compound  case  method  remark  ⁶⁷Zn C_Q [MHz]
amorphous InGaZnO4 (a-InGaZnO4)  Zn atom (bonded to 4 O; 3.05 Å from the defect) at an O vacancy holding one H (charge -1; as H on metal; the missing O was bonded to 2 In and 1 Zn; nearest metals In at 2.0 Å, In at 2.1 Å, Zn at 2.4 Å, Ga at 2.8 Å and Ga at 2.9 Å)  LAK on r2SCAN geometries  such values missed their lab check; a learned potential made the glass; metals trap two of the electrons, and in HSE06 such forms are almost never as stable as charge +1  20.5